Compound & Symmetry & Case & Method & Remark & Highest-frequency Γ mode without LO–TO splitting [1/cm] \\
\hline
Pb$_2$SiO$_4$ & I4/mmm & - & vdW-DF3-opt2 & without LO-TO splitting & 635 \\
Hf$_2$TaMo$_3$ & P4mm & - & PBEsol & without LO-TO splitting & 262 \\
InClBr2 & P1 & - & r2SCAN+D3(BJ) & without LO-TO splitting & 258 \\
LaCaAuAg & F-43m & - & HSE06 & without LO-TO splitting & 170 \\
BaSrZn$_2$SiSn & P3m1 & - & PET-MAD-S 1.6 (machine-learned potential) & without LO-TO splitting & 225 \\
TaNbRu & I4mm & - & PBEsol & without LO-TO splitting & 238 \\
PtNi5 & P4/mmm & - & PBEsol & without LO-TO splitting & 283 \\
VPbO$_2$ & R-3m & ε_[1-100] = +2%, uniaxial & PBEsol & without LO-TO splitting & 488 \\
MgPbF6 & R-3 & on the lattice of CdPbF6 & PBEsol & without LO-TO splitting & 540 \\
Ti$_6$Nb$_4$CoPd & I4/mmm & +1% isotropic strain within the (110) plane & MACE-MPA-0 (machine-learned potential) & without LO-TO splitting & 238 \\
TiNi$_2$ & Fd-3m & - & EAM (force field) & without LO-TO splitting & 404 \\
MgZn3O4 & P-43m & - & GAM & without LO-TO splitting & 512 \\
La$_2$GaAl$_2$Ge & P-6m2 & -0.5% isotropic strain within the (0001) plane & r2SCAN & without LO-TO splitting & 355 \\
NbRh$_2$Hg & I4/mmm & +2% isotropic strain within the (001) plane & r2SCAN & without LO-TO splitting & 175 \\
antiperovskite Sc3InN & Pm-3m & -3.6% uniaxial strain along [110] & PET-OMat-S (machine-learned potential) & without LO-TO splitting & 507 \\
B$_2$NAs & P-4m2 & - & r2SCAN & without LO-TO splitting & 862 \\